Calculated properties

SevenNet-0 (machine-learned potential) gives trigonal WSiC2 [P3m1] a bulk modulus of 225 GPa. PET-MAD-S 1.6+D3(BJ) (machine-learned potential) gives monoclinic ordered Hf0.5Zr0.5Br4 [P2] a bulk modulus of 13 GPa.